First-principles data

| Crystal | Case | Theory | Remark | Result |
|---|---|---|---|---|
| CH₃-functionalized a-SiO₂ with 4.1 Si-CH₃ sites per nm² | C atom (in C4H10Al; bonded to 2 H, C and Al; one of 2 alike) of reacted AlEt3 (split into C4H10Al (on O) and C2H5 (on Si)), adsorbed at an areal density of 0.69/nm² | HSE06 ΔSCF on r2SCAN+rVV10 geometries | not checked against measurements; one small patch, and a learned potential made the glass; other products may be lower | XPS chemical shift of C 1s with respect to C bound to 2 H, C and Al in gaseous triethylaluminium -0.23 eV |
| model 4 of the polar SiO₂/4H-SiC interfaces | C atom (bonded to 1 N at 1.56 Å and 3 Si at 1.93 to 1.95 Å; bonded to the added N; 1.3 Å into the 4H-SiC from the interface at the Si face (0001) of 4H-SiC) at a C dangling bond (backed by three C, a C on a Si site of the top layer) with N in place of the C (charge 0; 0.9 Å into the 4H-SiC from the interface at the Si face (0001) of 4H-SiC) in a stack | r2SCAN ΔSCF on HSE06 geometries | atoms' shifts narrowly missed their lab check; one small model of the interface | C 1s chemical shift relative to the same atom in the absence of the defect 0.64 eV |
| hydroxyl-covered hexagonal La₂O₃(0001) bearing 10.0 OH groups per square nanometer | C atom (in C2H5S; bonded to 3 H and C) of the adsorbed product of the step OH* + EtSH → SEt* + H2O, adsorbed at an areal density of 0.83/nm² | r2SCAN ΔSCF on r2SCAN+rVV10 geometries | not checked against measurements; one of several forms of this termination; the surface is metastable, as it has a lower form; the product may have lower forms; a little less sure, as it converged slowly | E_b(C 1s) − E_b(1s of C bonded to 3 H and C in gaseous EtSH) -1.65 eV; final-state (screening) part of the C 1s shift (relative to C bonded to 3 H and C in gaseous EtSH) -1.16 eV |
| CoSi₂(111) (bare, Si-Co-Si termination) | C atom (bonded to O and Mo; one of 5 alike) of intact adsorbed Mo(CO)6, adsorbed at an areal density of 0.91/nm² | PBEsol ΔSCF on r2SCAN+rVV10 geometries | not checked against measurements; at best metastable, as a reacted form is lower | C 1s core-level shift (work function of the adsorbate-free surface added) with respect to C bound to O and Mo in gaseous molybdenum hexacarbonyl -2.01 eV |
| β-Si₃N₄(0001) surface with 6.0 NH₂ and 6.0 NH groups per nm² | C atom (in C5H13O2Si; bonded to 3 H and O; 3.2 Å above the adsorbate-free surface's top heavy atom) of the adsorbed product of the step N-H* + Si(nPr)(OMe)3 → N-Si(nPr)(OMe)2* + MeOH, adsorbed at an areal density of 0.67/nm² | HSE06 ΔSCF on r2SCAN+rVV10 geometries | not checked against measurements; the product may have lower forms | core-level C 1s binding-energy shift (relative to C bonded to 3 H and O in gaseous Si(nPr)(OMe)3) -1.11 eV |
| clean Mo(110) | C atom (bonded to O and Ru, and to 3 Mo of the surface; one of 3 alike) of intact adsorbed tricarbonyl(1,3-cyclohexadiene)ruthenium, adsorbed at an areal density of 0.89/nm² | RPBE ΔSCF on r2SCAN+rVV10 geometries | not checked against measurements | core-level C 1s binding-energy shift (relative to C bonded to O and Ru in gaseous Ru(chd)(CO)3, after adding the adsorbate-free surface's work function) -3.48 eV |
| bare C54-TiSi2(001) | C atom (bonded to 2 F and C) of intact adsorbed hexafluorobutadiene, coverage 0.64 per nm² | RPBE ΔSCF on r2SCAN+rVV10 geometries | not checked against measurements; the thin slab distorts; the surface is metastable, as it has a lower form; at best metastable, as a reacted form is lower | C 1s core-electron binding energy shift (ΔCEBE) from C attached to 2 F and another C in an isolated C₄F₆ molecule, with the adsorbate-free slab's work function added -3.18 eV |
| pristine RuAl (110) facet | C atom (bonded to 2 H and 2 C; one of 2 alike) of intact adsorbed tricarbonyl(1,3-cyclohexadiene)ruthenium, adsorbed at an areal density of 1.00/nm² | RPBE ΔSCF on r2SCAN+rVV10 geometries | not checked against measurements; a charge-transfer final state, so the main line may lie higher | core-level C 1s binding-energy shift (relative to C bonded to 2 H and 2 C in gaseous Ru(chd)(CO)3, after adding the adsorbate-free surface's work function) -1.27 eV |
| pristine MgO (100) facet | C atom (in C2H6N; bonded to 3 H and N; one of 2 alike) of the adsorbed product of the step SiMe3(NMe2) → SiMe3* + NMe2*, adsorbed at an areal density of 0.71/nm² | HSE06 ΔSCF on r2SCAN+rVV10 geometries | not checked against measurements; the product may have lower forms | XPS chemical shift of C 1s with respect to C bonded to 3 H and one N in gaseous (dimethylamino)trimethylsilane -2.27 eV |
| Ru(0001), with a quarter layer of O in hcp hollows (2×2) | C atom (in C7H9Ru; bonded to H, 2 C and Ru; one of 4 alike) of the adsorbed product of the step Ru(EtCp)2 → Ru(EtCp)* + EtCp*, coverage 0.99 per nm² | r2SCAN ΔSCF on r2SCAN+rVV10 geometries | not checked against measurements; the product may have lower forms | shift in carbon 1s binding energy from that of carbon bonded to H, 2 C and Ru in gaseous bis(ethylcyclopentadienyl)ruthenium, 1.43, 1.43 and 2.18 Å from its non-hydrogen neighbors, once the adsorbate-free surface's work function is added 0.27 eV; initial-state part of the C 1s shift (relative to C bonded to H, 2 C and Ru in gaseous Ru(EtCp)2, 1.43, 1.43 and 2.18 Å from its heavy neighbours, after adding the adsorbate-free surface's work function) 2.28 eV; final-state (screening) part of the C 1s shift (relative to C bonded to H, 2 C and Ru in gaseous Ru(EtCp)2, 1.43, 1.43 and 2.18 Å from its heavy neighbours, after adding the adsorbate-free surface's work function) -2.01 eV |
| pristine surface of amorphous InGaZnO₄ | C atom (in C2H5; bonded to 3 H and C) of reacted AlEt3 (split into C4H10Al (on O) and C2H5 (on Ga)), adsorbed at an areal density of 0.86/nm² | r2SCAN ΔSCF on r2SCAN+rVV10 geometries | not checked against measurements; one small patch, and a learned potential made the glass; other products may be lower | C 1s BE shift from gas-phase Et3Al (reference atom: C bonded to 3 H and C) 0.27 eV; initial-state part of the C 1s shift (relative to C bonded to 3 H and C in gaseous AlEt3) 1.34 eV; final-state (screening) part of the C 1s shift (relative to C bonded to 3 H and C in gaseous AlEt3) -1.07 eV |
| amorphous Al2O3 with 7.2 OH per nm² | C atom (bonded to 3 H and Si) of intact adsorbed SiMeCl3, coverage 0.90 per nm² | PBEsol ΔSCF on r2SCAN+rVV10 geometries | not checked against measurements; one small patch, and a learned potential made the glass; the surface is metastable, as it has a lower form; at best metastable, as a reacted form is lower; a bond of the surface opens | core-level C 1s binding-energy shift (relative to C bonded to 3 H and Si in gaseous SiMeCl3) -1.81 eV |